Compound	Symmetry	System	Functional	Remark	Result
hexagonal Si	P6_3/mmc, hexagonal	substitutional boron atom occupying the silicon site at the (0001) stacking fault of type I3 (T2), charge state -1	r2SCAN (VASP)	not checked against measurements	segregation energy at the site closest to the fault plane (negative = bound) -0.016 eV; segregation energy at the lowest-energy site near the fault (negative = bound) -0.050 eV
cubic Pt	Fm-3m, cubic	Cu substituting for Pt at the (111) coherent twin boundary	RPBE on r2SCAN geometries	not checked against measurements	segregation energy at the site closest to the fault plane (negative = bound) 0.028 eV; segregation energy at the lowest-energy site near the fault (negative = bound) -0.012 eV
hexagonal GaN	P6_3mc, hexagonal	N-site Sb at an IDB* on the (10-10) plane, charge state 0	HSE06 on r2SCAN geometries	not checked against measurements	segregation energy at the site closest to the fault plane (negative = bound) 0.224 eV; segregation energy at the lowest-energy site near the fault (negative = bound) -0.044 eV
Al(111) with one Al atom 2.4 Å below the surface replaced by Pt	-	-	rev-vdW-DF2	this method missed its lab check on pure metals; reference state: run without spin, though it may be magnetic	segregation energy relative to the equivalent site 4.7 Å below the surface (negative if this site is favored) 0.05 eV
cubic InAs	F-43m, cubic	Ti substituting for In at an intrinsic stacking fault (ISF) on (111), charge state +1	HSE06 on r2SCAN geometries (VASP)	not checked against measurements; uncertain by about 0.005 eV from the potential step across the fault	dopant segregation energy at the site closest to the fault plane, taken from the side of the polar fault with the lower dopant energy, negative values meaning segregation is favored -0.049 eV
hexagonal Ru	P6_3/mmc, hexagonal	Be substituting for Ru at the (10-11) coherent twin boundary	PBEsol on r2SCAN geometries	not checked against measurements	segregation energy E_seg at the fault-plane site with the smaller atomic volume, negative if segregation is favourable -0.751 eV
cubic GaP	F-43m, cubic	He_i at a (110) anti-phase boundary (APB), after in-plane rigid-body translation from the ideal configuration, in the 0 charge state	PBEsol on rescaled r2SCAN geometries (VASP)	not checked against measurements	segregation energy for the most stable site in the planar fault, with negative values meaning binding 0.008 eV; segregation energy at the lowest-energy site near the fault (negative = bound) -0.028 eV
cubic Ta	Im-3m, cubic	Hf substituting for Ta at the unstable stacking fault for 1/2[1-11] slip on (110)	RPBE on r2SCAN geometries	not checked against measurements	segregation energy at the site closest to the fault plane (negative = bound) -0.196 eV
cubic Al3Sc	Pm-3m, cubic	Co substituting for Sc at the (111) coherent twin boundary	r2SCAN meta-GGA	not checked against measurements; the reference site may not be converged; the guest's magnetic state differs between sites; a lower structure may be missing	segregation energy at the site closest to the fault plane (negative = bound) -0.151 eV; segregation energy at the lowest-energy site near the fault (negative = bound) -0.219 eV; Δγ per 1% of sites (dilute random solution estimate) -2.6 mJ/m²
cubic Rh	Fm-3m, cubic	Li substituting for Rh at the unstable stacking fault for 1/6[11-2] slip on (111)	PBEsol on r2SCAN geometries	not checked against measurements	segregation energy at the site closest to the fault plane (negative = bound) -0.129 eV
orthorhombic TiSi2	Fddd, orthorhombic	sulfur on the silicon sublattice at the (001) stacking fault, R = 1/4[110], b < a < c setting	PBEsol on r2SCAN geometries	not checked against measurements	segregation energy at the site closest to the fault plane (negative = bound) -0.149 eV
tetragonal WSi2	I4/mmm, tetragonal	nickel on the tungsten sublattice at the (110) stacking fault, R = 1/4[1-11]	RPBE on r2SCAN geometries	not checked against measurements	segregation energy at the site closest to the fault plane (negative = bound) 0.351 eV; segregation energy at the lowest-energy site near the fault (negative = bound) -0.341 eV
cubic Cu	Fm-3m, cubic	Au substituting for Cu at the unstable stacking fault for 1/6[11-2] slip on (111)	r2SCAN meta-GGA	not checked against measurements	segregation energy at the site closest to the fault plane (negative = bound) -0.068 eV; Δγ per 1% of sites (dilute random solution estimate) -2.7 mJ/m²
hexagonal AlN	P6_3mc, hexagonal	Bi substituting for N at a prismatic stacking fault (PSF) on (11-20), R = 1/2[1-101], q = 0	PBEsol on r2SCAN geometries	not checked against measurements	segregation energy at the site closest to the fault plane (negative = bound) -1.693 eV
Mo in place of one Si atom in the top plane of the Si-terminated MnP-type RhSi(011) surface	-	indices refer to a cell with b < a < c	BEEF-vdW on rescaled rev-vdW-DF2 geometries	the same calculation in rev-vdW-DF2 missed its lab check on pure metals; magnetic, but relaxed without spin; reference state: a whole plane shifted sideways, so it may depend on the slab's size	segregation energy relative to the equivalent site 4.2 Å below the surface (negative if this site is favored) -0.18 eV
Mo substituting for one Si atom in the top layer of the Co/Si-terminated CoSi(100) surface	-	-	r2SCAN+rVV10 on rescaled rev-vdW-DF2 geometries	the same calculation in rev-vdW-DF2 missed its lab check on pure metals; the slab may have a lower magnetic state	segregation energy relative to the equivalent site 4.4 Å below the surface (negative if this site is favored) -0.23 eV
hexagonal SiC	P6_3mc, hexagonal	nitrogen occupying the carbon site at a single Shockley fault with (3,1) stacking on the (0001) plane, 4H polytype, Zhdanov symbol read towards the Si-terminated face, charge state q = +1	r2SCAN (VASP)	not checked against measurements; uncertain by about 0.005 eV from the potential step across the fault	segregation energy (on the site nearest the fault plane, negative if bound, from the bulk's hexagonal site, from the side of the polar fault on which the guest's energy is lower) 0.113 eV; segregation energy (on the lowest site near the fault, negative if bound, from the bulk's hexagonal site, from the side of the polar fault on which the guest's energy is lower) 0.002 eV
cubic IrAl	Pm-3m, cubic	vacancy on the Al sublattice at the (110) antiphase domain boundary, R = 1/2[1-11], after in-plane sliding away from the ideal structure	r2SCAN meta-GGA	not checked against measurements; the reference site may not be converged	segregation energy at the site closest to the fault plane (negative = bound) 1.763 eV; segregation energy at the lowest-energy site near the fault (negative = bound) 0.689 eV
Sb in place of one Si atom in the top plane of the Si-terminated IrSi(011) surface	-	axes b < a < c	RPBE on rescaled rev-vdW-DF2 geometries	the same calculation in rev-vdW-DF2 missed its lab check on pure metals; reference state: a whole plane shifted sideways, so it may depend on the slab's size	segregation energy relative to the equivalent site 4.5 Å below the surface (negative if this site is favored) -1.55 eV
cubic ZnSe	F-43m, cubic	I substituting for Se at the (111) coherent twin boundary, twinned by rotation, not reflection, net charge +1	HSE06 on r2SCAN geometries	not checked against measurements	dopant segregation energy at the site closest to the fault plane, taken from the side of the polar fault with the lower dopant energy, negative values meaning segregation is favored -0.008 eV
hexagonal Os	P6_3/mmc, hexagonal	Ni replacing Os at the I2 fault, (0001) plane,	r2SCAN meta-GGA	not checked against measurements; the reference site may not be converged	segregation energy at the site closest to the fault plane (negative = bound) -0.289 eV
cubic AlAs	F-43m, cubic	titanium on an aluminum site at an antiphase domain boundary lying on (110), after in-plane rigid-body translation from the ideal configuration, in the +1 charge state	HSE06 on r2SCAN geometries	not checked against measurements	segregation energy at the site closest to the fault plane (negative = bound) 0.282 eV; segregation energy at the lowest-energy site near the fault (negative = bound) -0.067 eV
InP	F-43m	O on P's site at the coherent twin boundary on (111), a rotation twin, charge +1	PBEsol on rescaled r2SCAN geometries (VASP)	not checked against measurements; uncertain by about 0.005 eV from the potential step across the fault	dopant segregation energy at the site closest to the fault plane, taken from the side of the polar fault with the lower dopant energy, negative values meaning segregation is favored -0.033 eV
cubic BN	F-43m, cubic	Ca substituting for B at the (111) coherent twin boundary, twinned by rotation, not reflection, net charge -1	PBEsol on r2SCAN geometries	not checked against measurements	dopant segregation energy at the site closest to the fault plane, taken from the side of the polar fault with the lower dopant energy, negative values meaning segregation is favored -0.111 eV; dopant segregation energy at the most favorable site near the fault, taken from the side of the polar fault with the lower dopant energy, negative values meaning segregation is favored -0.750 eV
one B atom filling a single Ta vacancy 3.3 Å beneath the Si-terminated (10-12) facet of TaSi2	-	optimized geometry has B off its nominal site	BEEF-vdW on rescaled rev-vdW-DF2 geometries	the same calculation in rev-vdW-DF2 missed its lab check on pure metals; metastable, as the impurity lies lower away from the site; reference state: metastable, as the impurity lies lower away from the site	segregation energy relative to the equivalent site 4.2 Å below the surface (negative if this site is favored) -0.99 eV
cubic Ag	Fm-3m, cubic	Al substituting for Ag at an intrinsic stacking fault (ISF) on (111)	PBEsol on rescaled r2SCAN geometries (VASP)	not checked against measurements	segregation energy at the site closest to the fault plane (negative = bound) -0.035 eV
cubic W	Im-3m, cubic	Li substituting for W at the unstable stacking fault for 1/2[11-1] slip on (112)	RPBE on r2SCAN geometries	not checked against measurements	segregation energy at the site closest to the fault plane (negative = bound) -0.563 eV
cubic NiAl	Pm-3m, cubic	vanadium on an aluminum site at an antiphase domain boundary lying on (110), R = 1/2[1-11], after in-plane sliding away from the ideal structure	RPBE on r2SCAN geometries	not checked against measurements	segregation energy at the site closest to the fault plane (negative = bound) -0.135 eV
GaAs	F-43m	Sn on Ga's site at the extrinsic stacking fault on (111), charge +1	r2SCAN (VASP)	not checked against measurements; uncertain by about 0.005 eV from the potential step across the fault	dopant segregation energy at the site closest to the fault plane, taken from the side of the polar fault with the lower dopant energy, negative values meaning segregation is favored -0.012 eV; dopant segregation energy at the most favorable site near the fault, taken from the side of the polar fault with the lower dopant energy, negative values meaning segregation is favored -0.029 eV
GaSb	F-43m	N on Sb's site at the coherent twin boundary on (111), a rotation twin, charge 0	r2SCAN meta-GGA	not checked against measurements	segregation energy at the site closest to the fault plane (negative = bound) 0.020 eV; segregation energy at the lowest-energy site near the fault (negative = bound) 0.000 eV; Δγ per 1% of sites (dilute random solution estimate) -0.5 mJ/m²
Pt_Ni in the outermost plane of δ-Ni2Si(100) (Ni termination)	-	indices refer to a cell with b < a < c	rev-vdW-DF2	this method missed its lab check on pure metals; run without spin, though it may be magnetic	segregation energy relative to the equivalent site 4.4 Å below the surface (negative if this site is favored) -0.30 eV
cubic CdTe	F-43m, cubic	Na interstitial at the (111) coherent twin boundary, twinned by rotation, not reflection, net charge +1	PBEsol on r2SCAN geometries	not checked against measurements	minimum segregation energy over sites in the planar fault, for the side of the polar fault on which the defect has the lower energy, negative if bound to the fault -0.152 eV